We ran DFT (r2SCAN) on CrFe2Pd4 (space group C2/m) and found that its energy of formation is -0.14 eV/atom.